At the r²SCAN+rVV10 level, the removal of one surface atom as SiBr(g) on Si(111), H-capped at every top Si atom, with Br in place of 7.8 H per nm² (cell area 1.15 nm²) (remark: not checked against measurements; an upper bound) shows a lowest removal energy found among the sites, with any ligands supplied by the surface of 6.23 eV.